Calculated properties

We ran DFT (r2SCAN) on FHO3PRb (space group P21/c) and found that its average net Bader charge per Rb atom is 0.91 e, its average net Bader charge per H atom is 0.67 e, its average net Bader charge per P atom is 3.87 e, its average net Bader charge per O atom is -1.53 e and its average net Bader charge per F atom is -0.85 e.

We ran r²SCAN+rVV10 on CuO2Tl3 (space group Pnnm) and found that its hole eff. mass (b direction) is 0.26 mₑ, its a-axis hole effective mass is 0.73 mₑ and its hole effective mass along c is 1.9 mₑ.

When beta-aluminum trifluoride is calculated with hybrid DFT (HSE06), the calculated minimum direct band gap is 10.26 eV and the calculated electronic band gap E_g with SOC included is 10.26 eV. As measured, AlF3 (R-3c) has a band gap of 11.0 eV (approximate value).

When Ag3O4Ru (space group P4122) is calculated with DFT (r2SCAN), the V_zz at the Ru nucleus is 1.84 ×10²¹ V/m², the Ru-site field-gradient asymmetry parameter is 0.58, the magnitude of C_Q(Ru) is 20.5 MHz and the maximum ruthenium nuclear quadrupole resonance (NQR) frequency is 5.82 MHz.

When TlCuMnCl6 (space group C2) is calculated with hybrid DFT (HSE06), the size of the largest magnetic moment inside any manganese atomic sphere is 3.75 μB, the size of the largest magnetic moment inside any copper atomic sphere is 0.67 μB and the size of the largest magnetic moment inside any chlorine atomic sphere is 0.10 μB.

When NaCu2AsSe4 (space group I-42m) is calculated with DFT (r2SCAN), the V_zz at the Na nucleus is 0.85 ×10²¹ V/m², the Na-site field-gradient asymmetry parameter is 0.00, the magnitude of C_Q(Na) is 2.14 MHz, the maximum sodium nuclear quadrupole resonance (NQR) frequency is 1.07 MHz, the V_zz at the Cu nucleus is 0.69 ×10²¹ V/m² and the Cu-site field-gradient asymmetry parameter is 0.00.

We ran DFT (r2SCAN) on N8PuSr4Th3 (space group R-3m) and found that its average electron effective mass is 8.50 mₑ.

When FeLi2O14P4V (space group P1) is calculated with r²SCAN+U, the Fe 3d PDOS per atom integrated over occupied states is 5.6, the normalized first moment of the occupied Fe 3d projected density of states about the VBM is -7.23 eV, the V 3d PDOS per atom integrated over occupied states is 3.0, the normalized first moment of the occupied V 3d projected density of states about the VBM is -2.18 eV, the P 3p PDOS per atom integrated over occupied states is 1.1 and the normalized first moment of the occupied P 3p projected density of states about the VBM is -6.86 eV.

We ran r²SCAN+rVV10 shifted to the HSE06 gap on C12H12N4 (space group P21/c) and found that its n at 589 nm along the indicatrix axis 16° from the crystallographic c axis is 1.72, its refractive index n_b at 589 nm is 1.85 and its refractive index at 589 nm for light polarized at 10° to a is 1.93.

When AgIrMgZn (space group F-43m) is calculated with DFT (r2SCAN), the average atomic basin volume of magnesium from Bader analysis is 5.1 Å3, the average atomic basin volume of iridium from Bader analysis is 24.8 Å3, the average atomic basin volume of silver from Bader analysis is 18.3 Å3 and the average atomic basin volume of zinc from Bader analysis is 12.0 Å3.

We ran DFT (r2SCAN) on In2O6Ra3 (space group I4/mmm) and found that its average net Bader charge per Ra atom is 1.58 e, its average net Bader charge per In atom is 1.81 e and its average net Bader charge per O atom is -1.39 e.

When HfP2Se6 (space group Fdd2) is calculated with r²SCAN+rVV10 shifted to the HSE06 gap, the long-wavelength index of refraction is 2.55, the electronic part of the relative permittivity (ε_el) is 6.49, the index of refraction at 589 nm is 2.81, the long-wavelength Δn is 0.269, the birefringence Δn at 589 nm is 0.385 and the E_onset (direct absorption, α = 1/μm) is 2.65 eV.